Calculated properties

clean β-Mo$_2$N(001) surface, etch step *NH + HF(g) → F (on 1 Mo) + *NH-H (HF splitting its H-F bond; once the site has reacted with 1 HF), cell area 1.44 nm² by r2SCAN+rVV10 (remark: r2SCAN+rVV10's magnetism here may be an artefact; the surface is metastable, as it has a lower form) → equilibrium length of the newly formed N-H bond in the optimized product structure 1.02 Å